Calculated properties

According to DFT (r2SCAN), Sc3CoAl (P63/mmc) has an energy of formation of -0.23 eV/atom.

At the rev-vdW-DF2 level, Ta2MoS4Se2 (P-6m2) shows a reflectance at 589 nm of 35.17 %, a refractive index at 589 nm of 3.824, an extinction coefficient at 589 nm of 0.569, a refractive index at 193 nm of 2.053 and an extinction coefficient at 193 nm of 2.032.